Simulation summary

1. HfBr4/m-WO3(001) (clean surface), non-dissociative adsorption, θ = 0.92 nm⁻²: r2SCAN+rVV10 shortest Br-W bond length between adsorbate and surface 3.01 Å, shortest Hf-O bond length between adsorbate and surface 2.12 Å, largest Br-Hf bond length change upon adsorption 0.136 Å
2. HfBr4 adsorbed on the bare (110) facet of W, non-dissociative adsorption, θ = 0.88 nm⁻²: r2SCAN+rVV10 (remark: at best metastable, as a reacted form is lower in r2SCAN+rVV10) shortest Br-W bond length between adsorbate and surface 2.75 Å, shortest Hf-W bond length between adsorbate and surface 2.53 Å, largest Br-Hf bond length change upon adsorption 0.262 Å